Within r2SCAN+D3(BJ), WSSe (space group P-6m2) (-1% biaxial strain in the (0001) plane) is found to have a lattice constant a of 3.199 Å, a lattice constant c of 12.79 Å, a density of 8.638 g/cm³, a mean distance to the nearest neighbour of 2.462 Å, a shortest distance from W to its first shell of neighbours of 2.412 Å and a longest distance from W to its first shell of neighbours of 2.512 Å. Within DFT (r2SCAN), tetragonal ordered In0.75Ga0.25As (space group I4/mmm, no. 139) is found to have a lattice constant a of 5.617 Å, a lattice constant c of 11.20 Å, a density of 6.713 g/cm³, a mean distance to the nearest neighbour of 2.744 Å, a shortest distance from Ga to its first shell of neighbours of 2.649 Å and a longest distance from Ga to its first shell of neighbours of 2.808 Å.